First-principles data

* R3m InGaZnO4 with 25% of the Zn atoms replaced by Sb (3.1×10²¹ cm⁻³), crystal with Ga and Zn in separate layers, periodic array of neutral dopants, at the undoped r2SCAN lattice, site symmetry m, no spin-orbit coupling: r2SCAN (remark: not checked against measurements; its carriers are neither clearly free nor bound; the valence band edge is ill-defined) mean energy of the Sb p level in the conduction band (above the valence band edge) 4.93 eV, bottom of the Sb p level in the conduction band (above the valence band edge) 4.33 eV, top of the Sb p level in the conduction band (above the valence band edge) 5.44 eV, filling of the Sb p level in the conduction band 0.0 %, share on Sb of the Sb p level in the conduction band 36 %
* 4H-SiC, N-O pair (N_C–O_i), 4H polytype, charge 0, spin 1/2, on the quasi-cubic site of C, about Cs symmetry, nucleus: Si with 4 C at 1.88 to 1.89 Å, 2.71 Å from the atom with the most spin, mean of 2 alike: HSE06 (remark: this charge is never the stable one; the isotropic part lacks core polarization) ²⁹Si A-tensor principal component of least magnitude -21.2 MHz, ²⁹Si A-tensor principal component of second-largest magnitude -21.7 MHz, ²⁹Si A-tensor eigenvalue of greatest magnitude -23.9 MHz
* pair of neutral Si and Ge atoms in vacuum, lowest electronic state found, relative to the separate atoms: scalar-relativistic MP2 (remark: not checked against measurements) interaction energy at a separation of 0.2 Å 8531.3 eV, interaction energy at a separation of 0.25 Å 5341.2 eV, interaction energy at a separation of 0.3 Å 3484.0 eV, interaction energy at a separation of 0.35 Å 2348.3 eV, interaction energy at a separation of 0.4 Å 1642.3 eV, interaction energy at a separation of 0.45 Å 1190.2 eV
* isolated slab with 5 metal-atom layers built from bulk P21/c Hf0.5Zr0.5O2 in the (-111) orientation, Hf and Zr in alternate planes, with 1 × (O added as a peroxide) on each face per 44 Å² cell: r2SCAN+rVV10 (remark: not checked against measurements) surface stress along the 6.73 Å cell edge (tensile positive) 2.17 N/m, in-plane surface stress normal to the 6.73 Å lattice vector (positive = tensile) 0.56 N/m, absolute off-diagonal component of the surface stress tensor, with one axis along the 6.73 Å cell edge 0.94 N/m
* β-PbF2(111), reaction Pb* + F* + Hacac(g) → Pb(acac)* + HF(g) at a top Pb atom (originally bonded to 7 F), 1.35 nm² cell: ωB97M-V//r2SCAN+rVV10 (remark: not checked against measurements) ligand-uptake reaction energy -0.18 eV
* gaseous W(C11H14)(CO)3 (C11H14 has SMILES CC1Cc2ccccc2C1C), from the crystal with space group P212121, 4 formula units per primitive cell, hypothetical packing copied from the Cr analogue: rev-vdW-DF2 μ 7.24 D, average W–C bond length 2.229 Å
* Si(111), with one Br on each top Si atom, etch step (*Si)2SiBr2 → the surface without it + SiBr2(g) (SiBr2 leaving; once the site has reacted with 1 HBr), 1.15 nm² cell: rev-vdW-DF2//r2SCAN+rVV10 (remark: not checked against measurements; includes the strain of a crowded layer; other bonds change too) ΔE_rxn before desorption of the products -0.04 eV
* isolated slab with 8 metal-atom layers built from bulk P21/c ZrO2 in the (100) orientation, bare: one-shot HSE06 on r2SCAN+rVV10 orbitals and geometries (remark: not checked against measurements) γ_surf (mean of both faces) 1.63 J m⁻², energy above the bulk monoclinic (P21/c) polymorph 351.5 meV per cation
* TiN(111), with a full layer of O in the places of the next N, and H on one O in three, dicarbonyl(cyclopentadienyl)(ethyl)ruthenium adsorbed, 0.93 nm² cell, gas at 10 Pa: transition-state theory on rev-vdW-DF2//r2SCAN+rVV10 (remark: not checked against measurements) log10 of the fractional coverage of physisorbed or chemisorbed intact molecules in equilibrium with the gas at 250 °C, not counting reactions -7.5
* O-vacancy defect in an a-In-Ga-O film composition of In:Ga = 1:5 (atomic), 180-atom sample no. 4: DD-PBE0 + transition-state theory with r2SCAN prefactors (remark: a learned potential made the glass; not checked against measurements; corrected for the glass's own relaxation) activation energy of diffusion for the defect in the +2 charge state, 100–400 °C 1.28 eV, log10 of the Arrhenius prefactor of the diffusivity in cm²/s for charge +2 between 100 and 400 °C -0.8
* the gas-phase reaction MoO2(Me-amd)2 → MoO(Me-amd)2 + O, Me-amd: N,N'-dimethylacetamidinato: a collision-limit estimate on PBE0-D3(BJ) (remark: not checked against measurements) log10 of an upper bound on the high-pressure rate constant in s⁻¹ at 200 °C -36.0, log10 of an upper bound on the high-pressure rate constant in s⁻¹ at 300 °C -26.8, log10 of an upper bound on the high-pressure rate constant in s⁻¹ at 400 °C -20.3
* cassiterite (SnO2), Nb substitutional on Sn (Nb_Sn): r2SCAN Bader charge of the Nb atom in charge state +1 2.95 e